First-principles data

LaHfBiO6 (P312) was studied in SevenNet-l3i5 (machine-learned potential), where its lowest optical phonon at the zone centre (negative if imaginary) equals 77.44 cm⁻¹.
Pt3TeSSe4 (P3m1) (+2% (0001) biaxial strain) was studied in r²SCAN+D3(BJ), where its lowest optical phonon at the zone centre (negative if imaginary) equals 30.81 cm⁻¹.
ScBiO3 (Cc) was studied in DFT-r2SCAN (remark: without LO-TO splitting), where its highest zone-center phonon equals 662 cm⁻¹.
Within AFQMC, LiAlO2 (I-42d) is found to have a cohesive energy of 5.683 eV/atom.
ordered Si0.5Sn0.5 (P-6m2) (under an applied pressure of 2 GPa) was studied in GFN1-xTB (tight binding) (remark: without LO-TO splitting), where its highest zone-center phonon equals 497 cm⁻¹.
Within MS-PBEl, intermetallic PdCuZnAl (P4mm) is found to have a density of states within about 0.2 eV of the Fermi level of 0.280 states/eV per atom and a mean Fermi velocity of 9.937 10⁵ m/s.
Within MACE-MPA-0 (machine-learned potential), La2W4PbSiGe2C2 (I4mm) is found to have an elastic Debye temperature of 307.6 K.
Ga3SeS (P2/m) was studied in DFT-r2SCAN, where its volume equals 20 Å³ per atom.
Within DFT-PBEsol, intermetallic VRuBi (F-43m) (remark: without LO-TO splitting) is found to have a highest zone-center phonon of 212 cm⁻¹.
Within TASK, intermetallic VMo2 (P-3m1) is found to have a density of states within about 0.2 eV of the Fermi level of 0.517 states/eV per atom and a mean Fermi velocity of 6.706 10⁵ m/s.
Within DFT (LDA), LiBeP (lithium beryllium phosphide) (P4/nmm) (+0.75% axial strain in the [001] direction) is found to have an electron effective mass of 0.33 electron masses.
ordered MgS0.5Te0.5 (R3m) was studied in DFT-r2SCAN, where its volume equals 28 Å³ per atom.